isolated slab with 6 metal-atom layers built from bulk P21/c Hf0.5Zr0.5O2 in the (010) orientation, Hf planes alternating with Zr planes, no capping or adsorbates
functional: HSE06 on r²SCAN+rVV10 geometries
remark: this method missed its lab check; the k-mesh can miss a band edge
depth of the bulk valence band maximum below the average of the two surface vacuum levels: 8.91 eV

a free-standing (110) film of 8 cation layers cut from polar orthorhombic (Pca21) HfO2, polar axis c, with 1 × (O replaced by 2 F) on each face per 36 Å² cell
functional: one-shot HSE06 on r²SCAN+rVV10 orbitals and geometries
remark: this method missed its lab check; the k-mesh can miss a band edge
depth of the bulk valence band maximum below the average of the two surface vacuum levels: 9.15 eV

Pca2_1 ZrO2 (111) slab in vacuum (6 cation layers), 1 by 2 cell, polar axis c, positive face takes up 2 OH⁻ and negative face an equal number of H⁺ per 92 Å² cell
functional: r²SCAN+rVV10
remark: not checked against measurements; sensitive to the arrangement of H; the k-mesh can miss a band edge
ionization energy at the positive polar face: 6.50 eV
VBM depth below the vacuum level of the negative polar face: 6.24 eV
electron affinity of the positive polar surface: 2.30 eV
E_vac − E_CBM at the negative polar face: 2.04 eV
calculated band gap (counting any surface states): 4.20 eV